Calculated properties

When the elementary step Ir(CH₂CHCH₂)₃* → Ir(CH₂CHCH₂)₂* + CH₂CHCH₂* on Ir(211) at an O precoverage of 7.7 nm⁻² (in-plane cell area 1.82 nm²) is calculated with rev-vdW-DF2, the d(Ir–C) at the transition state for the bond being cleaved is 2.99 Å, the magnitude of the imaginary vibrational wavenumber at the saddle point, slab kept rigid is 161 cm-1, the net charge on the adsorbate at the saddle point (Bader partitioning) is 0.22 e and the E_ZPE(TS) − E_ZPE(IS) is -0.08 eV.